DFT results

Crystal	Space group	Functional	Remark	Relative energy vs. the R3m polymorph [meV/atom]
GaSCl	P3m1	r²SCAN	doubtful: it includes the strain energy of another functional's geometry	0.14